Calculations on an isolated Ru adatom on Co(0001) with 25% In in the top layer with r²SCAN+rVV10 (remark: not checked against measurements; the adatom is metastable, as it's lower once it enters or rearranges the surface; the added element's arrangement is assumed) yield an adatom migration barrier for hopping in the most favourable direction of 1.083 eV and an exchange-mechanism migration barrier of the adatom at the surface of 1.582 eV.

With GGA-PBEsol, we obtain for a single Mo adatom on Ta(110) with Ti in a quarter of its top layer (remark: not checked against measurements; the added element's arrangement is assumed) an adatom migration barrier for hopping in the most favourable direction of 0.697 eV.